DFT results

Formula; Space group; System; Functional; ΔE relative to the C222 ordered structure (100% unlike pairs) [meV atom⁻¹]
ordered Hf0.25Zr0.5Ti0.25O2; C222, #21; C222 ordered phase, 50% dissimilar pairs; DFT (r2SCAN); 0.604